Within revTPSS, ordered Bi2Se1.5STe0.5 in Cm, monoclinic (remark: doubtful: it includes the strain energy of another functional's geometry) is found to have an enthalpy of mixing ΔH_mix from the C2/m end members Bi4Se5Te and Bi4S5Te of 2.638 meV atom⁻¹.
Within DFT-LDA, ordered Bi2SeS1.5Te0.5 in Cm, monoclinic (remark: doubtful: it includes the strain energy of another functional's geometry) is found to have an enthalpy of mixing ΔH_mix from the C2/m end members Bi4Se5Te and Bi4S5Te of -0.105 meV atom⁻¹.